First-principles data

When Al on Si's site next to S on Si's site in diamond cubic Si (Fd-3m) (charge +1, atom: S with 3 Si at 2.39 Å and 1 Al at 2.49 Å, part of the defect) is calculated with PBEsol ΔSCF on r2SCAN geometries (remark: such values missed their lab check, which had only other elements; one k-point can split like atoms by about 0.3 eV; less sure, as charge may have moved towards the hole), the S 2p core-level binding energy shift relative to substitutional S on the Si site in charge state 0 is 0.89 eV.

When S incorporated on the O sublattice complexed with an interstitial Na atom in α-quartz SiO2 (charge -1, atom: S with 1 Si at 1.99 Å and 1 Na at 2.54 Å, part of the defect) is calculated with PBEsol ΔSCF on r2SCAN geometries (remark: such values missed their lab check, which had only other elements), the S 2p core-level binding energy shift relative to substitutional S on the O site in charge state 0 is -2.72 eV.

When Ta incorporated on the W sublattice in 2H-WS2 (2H polytype, at the measured lattice, charge -1, atom: S with 2 W at 2.41 Å and 1 Ta at 2.44 Å, 2.4 Å from the defect) is calculated with HSE06 ΔSCF on r2SCAN geometries (remark: such values missed their lab check, which had only other elements), the S 2p XPS chemical shift relative to the defect-free host is -0.75 eV.